{"compound": "Sr2MgGeO5", "space_group": "Ima2", "method": "DFT-r2SCAN", "incompressibility [GPa]": 95}
{"compound": "Al35SbB12N48", "space_group": "P1, No. 1", "method": "DFT-r2SCAN", "mass density [g/cm^3]": 3.32}